crystal  symmetry  system  experimental value  theory  remark  result
tetragonal magnesium acetylide(001)  I4/mmm  14.1 Å film  -  DFT (PBE)  -  calculated energy gap 2.2 eV
trigonal AlBN2(11-20)  P3m1  5.7 Å film  -  DFT (PBE)  -  electron affinity 2.9 eV
trigonal TiSnS2Se2  P3m1  Ta incorporated on the Ti sublattice (Ta_{Ti}), 1 in 4  -  SevenNet-0+D3(BJ) (machine-learned potential)  -  substitutional energy 0.8 eV
SnSi3Ge4  P3m1  neutral Si interstitial, 32-atom cell, from the pure elements  -  r²SCAN+rVV10  -  E_form 2.5 eV
BaCu3Ga4  P4/mmm  Co substituting for Cu (8-fold site), 16.7% Co  -  SCAN  -  electronic density of states near the Fermi level (within about 0.4 eV) 0.498 states/eV per atom
tetragonal Be3Ni(100)  I4/mmm  6.3 Å film  -  DFT (PBEsol)  -  E_surf 2.6 J m⁻²
Mg4Ag5Cd  P4/mmm  -  -  PBEsol+D3  -  electronic density of states near the Fermi level (within about 0.4 eV) 0.277 states/eV per atom
bridgmanite (magnesium metasilicate)  Pnma  -  MgSiO3 (enstatite, Pbca): band gap = 8.8 eV (300 K, normal-incidence specular reflectance)  HSE06@PBE  -  calculated widest DOS gap near the Fermi level EF 7.832 eV; calculated energy gap between occupied and unoccupied states 7.832 eV
trigonal Cu2InAlO4  P-3m1  -  -  DFT (PBEsol)  -  effective mass of electrons 0.53 m_0
CuPt-ordered Ga2PAs  -  -  GaP0.5As0.5 (alloy, F-43m): smallest direct gap = 2.04 eV (polycrystal, 1e+17 carriers per cm³, 300 K, electroreflectance)  DFT (PBEsol)  -  calculated smallest direct gap 0.955 eV
orthorhombic AuHg3SO  Pmm2  -  -  DFT-LDA  doubtful: it includes the strain energy of another functional's geometry  ΔHf -0.1 eV/atom
trigonal ZrTiS2Se2  P-3m1  P incorporated on the Se sublattice (P_{Se}), 25% P  -  PBE+D3(BJ)  -  a 3.547 Å; c 11.37 Å; average distance from the dopant site to its 3 nearest neighbors 2.468 Å; atomic volume change ΔΩ/Ω0 -2.751 %
NbFeSb  F-43m  neutral Sb-on-Fe antisite, 24-atom cell, from the pure elements  -  DFT (PBEsol)  -  E_form 8.0 eV
monoclinic SnGe  P2_1/m  neutral Sn interstitial (Sn_{i}), 24-atom cell  -  revPBE  -  electronic density of states near the Fermi level (within about 0.4 eV) 0.227 states/eV per atom
hexagonal hafnium nitride(10-10)  P6_3/mmc  5.4 Å film  -  PET-OMat-S (machine-learned potential)  -  E_surf 1.5 J m⁻²
Mn2GaSi  Pmn21  -  -  DFT-LDA  -  electronic density of states near the Fermi level (within about 0.2 eV) 0.944 states/eV per atom; electron spin polarization in an energy window around EF -32.16 %; largest local spin magnetic moment μ_spin 2.137 μ_B
ZrOSe  P4/nmm  neutral Se vacancy, 24-atom cell  -  r2SCAN meta-GGA  -  calculated widest DOS gap near the Fermi level EF 1.042 eV; calculated energy gap between occupied and unoccupied states 0.258 eV
tetragonal AlIn2GaAs4  P-42m  Fe incorporated on the In sublattice (Fe_{In}), 1 in 8  -  HSE06 hybrid DFT  doubtful: the k-mesh, or the interpolation on it, may be too coarse  calculated widest DOS gap near the Fermi level EF 0.621 eV; calculated energy gap between occupied and unoccupied states 0.304 eV; total spin magnetic moment of the cell 3 μ_B; largest local spin magnetic moment μ_spin 3.274 μ_B
beta-mercury sulfide(110)  -  10.4 Å film  -  DFT (PBEsol)  -  mean NN distance 2.499 Å; vertical distance between the film's topmost and bottommost nuclei 8.649 Å; minimum nearest-neighbour distance 2.468 Å
δ-tungsten mononitride(11-20)  -  8.6 Å film  -  r2SCAN meta-GGA  -  electronic density of states near the Fermi level (within about 0.2 eV) 0.454 states/eV per atom
orthorhombic ZrTiN(010)  Cmmm  7.7 Å film  -  DFT (PBE)  -  mean NN distance 2.138 Å; vertical distance between the film's topmost and bottommost nuclei 6.647 Å; minimum nearest-neighbour distance 2.100 Å
monoclinic W2SeTe3  C2/m  ultrathin sheet, 1 layer  -  DFT (PBEsol)  -  calculated energy gap 1.2 eV
tetragonal CsMnSb  P4/nmm  neutral interstitial B (B_{i}), 24-atom cell  -  r2SCAN meta-GGA  doubtful  total spin magnetic moment of the cell 0.004 μ_B; largest local spin magnetic moment μ_spin 4.096 μ_B
MgSn  Pmmn  (100) surface, 10.6 Å film  -  MACE-MPA-0 (machine-learned potential)  -  E_surf 0.5 J m⁻²